DFT results

Q: What does EV93 give for Lu_Rh in A15 Cr3Rh (x_Lu = 12.5%)?
A: The density of states within about 0.4 eV of the Fermi energy is 1.262 states/eV per atom, the spin polarization near the Fermi level is 4.93 % and the maximum site-projected spin moment is 0.604 Bohr magnetons.

Task: estimate the HSE result for Pd8Si2S (P-1).
Answer: density of states within about 0.4 eV of the Fermi energy 0.306 states/eV per atom

Q: What does GGA-PBEsol give for Y3Pt2Cd4 (C2/m)?
A: The density of states within about 0.4 eV of the Fermi energy is 0.451 states/eV per atom.

Q: What does r²SCAN+rVV10 give for calcium nickel germanide (CaNiGe) (P4/nmm)?
A: The density of states within about 0.4 eV of the Fermi energy is 0.709 states/eV per atom.

Q: What does r²SCAN+SOC give for Zn_Mg in magnesium rhodium silicide (MgRh2Si) (P4/mmm) (1 out of 8)?
A: The density of states within about 0.4 eV of the Fermi energy is 0.329 states/eV per atom.

Task: estimate the HISS result for the V-Rh-Al compound V2Rh9Al (P4/mmm).
Answer: density of states within about 0.4 eV of the Fermi energy 0.440 states/eV per atom

Task: estimate the r²SCAN+SOC result for Zn_Al (site 4 of 6) in Ru-Ni-Ag-Al compound Ru2NiAgAl6 (C2) (1 out of 18).
Answer: density of states within about 0.4 eV of the Fermi energy 0.220 states/eV per atom

Q: What does HISS give for C_B in chromium nickel boride (Cr2NiB2) (P4/mbm) (1 out of 16) (remark: doubtful: the run may have ended in a false, metastable or unconverged electronic or spin state)?
A: The density of states within about 0.4 eV of the Fermi energy is 0.314 states/eV per atom.

Q: What does AM05 give for Sc_Hf in Hf-Fe-Al compound Hf2Fe3Al (P63/mmc) (1 out of 12)?
A: The density of states within about 0.4 eV of the Fermi energy is 0.696 states/eV per atom, the spin polarization near the Fermi level is 0.06 %, the net spin magnetic moment per cell is 19.97 Bohr magnetons and the maximum site-projected spin moment is 1.402 Bohr magnetons.

Q: What does r²SCAN+SOC give for Vac_Al[0] in yttrium aluminum selenide (Y4AlSe2) (P21/m) (periodic cell with 28 atoms)?
A: The density of states within about 0.4 eV of the Fermi energy is 0.700 states/eV per atom.

Task: estimate the optB88-vdW result for La_Ba in Ba-Ga-Al compound BaGa3Al4 (P4/mmm) (1 out of 4).
Answer: density of states within about 0.4 eV of the Fermi energy 0.294 states/eV per atom

Q: What does LDA give for the Zr-Pt-Pd compound ZrPt4Pd (Cmcm)?
A: The density of states within about 0.4 eV of the Fermi energy is 0.642 states/eV per atom.